DFT results

Q: What does SevenNet-0+D3(BJ) (machine-learned potential) give for CdSc2O4 (space group Fd-3m)?
A: The enthalpy of formation is -2.94 eV atom⁻¹.